| Formula | System | Functional | Remark | Segregation energy from an interstitial site in bulk Si (negative if bound) (most stable site) [eV] |
|---|---|---|---|---|
| interstitial O at the Σ5 (210)[001] symmetric tilt grain boundary in diamond-cubic Si | q = 0, boundary area per solute 0.99 nm² | DD-PBE0 | not checked against measurements | -0.77 |